interstitial oxygen in amorphous indium gallium zinc oxide (In:Ga:Zn = 5:1:3), charge -1, with O bonded to Zn at 1.99 Å, In at 2.22 Å, In at 2.39 Å, In at 2.63 Å | r2SCAN meta-GGA (remark: a learned potential made the glass) | QTAIM charge of that O atom: -0.96 e
(2×1)-reconstructed Si(100) surface with each dimer atom capped by a single Cl, etch step (*Si)2(*SiCl)Si• + COF2(g) → (*Si)2(*SiCl)SiF + COF(g) (the dangling bond taking F from COF2), 1.18 nm² cell | r2SCAN+rVV10 (remark: not checked against measurements) | overall reaction energy (isolated reactants to isolated products): -0.46 eV | reaction energy from separated reactants to adsorbed products: -0.63 eV | desorption energy of the gas-phase product: 0.17 eV
a shorted capacitor of tetragonal (P4mm) BaTiO3 (001) between SrO-ended SrRuO3(001) electrodes, 17 cation planes thick, ending in TiO2, at -1% biaxial strain, cubic perovskite SrRuO3 strained to fit the film, abrupt single-domain model | PBEsol on r2SCAN+rVV10 geometries (remark: the same calculation in HSE06 missed its lab check; sensitive to spin; a band edge is near the Fermi level in r2SCAN+rVV10, so carriers may spill into the film) | Schottky barrier for electrons ΦBn (P away from the contact): 0.94 eV | electron SBH at the interface on the head side of the polarization vector: 0.05 eV | p-type Schottky barrier with polarisation pointing away from the interface: 0.88 eV | depth of the valence-band maximum below the electrode Fermi level (P toward the interface): 1.77 eV
H_i in a-In-Zn-O (In:Zn = 1:2), 156-atom sample no. 6 | HSE06 hybrid DFT (remark: a learned potential made the glass; the activation energy is too high, to judge by measurements) | long-range migration barrier from the lowest-energy site, charge state +1: 1.36 eV